formula & space group & system & functional & pair interaction energy (negative = attractive) [eV] \\
\hline
ScAg$_5$O$_9$ & No. 1 & close pair & PET-OMAD-S (machine-learned potential) & -0.276 \\